Formula & Symmetry & Case & Theory & Remark & Result \\
\hline
D022 Al3V & - & -2.4% [110] uniaxial strain, lateral dimensions fixed & PBE & - & mean Fermi velocity 2.184 10⁵ m/s; energy relative to the unstrained cell 8.337 meV/atom; uniaxial stress, positive in tension -7.894 GPa \\
AgIn3 & No. 187 & - & PBE & doubtful & mean Fermi velocity 10.81 10⁵ m/s \\
LuIn3 & Pm-3m & - & AM05 & doubtful & mean Fermi velocity 7.330 10⁵ m/s \\
L11 CuPt & - & under 15 GPa & r²SCAN & - & mean Fermi velocity 8.421 10⁵ m/s; Drude plasma energy (mean over directions) 7.500 eV; Drude plasma energy (in the basal plane) 8.387 eV; Drude plasma energy (along c) 5.296 eV; resistivity times mean free path, ρλ (mean over directions) 7.896 10⁻¹⁶ Ω m²; resistivity times mean free path, ρλ (in the basal plane) 6.420 10⁻¹⁶ Ω m² \\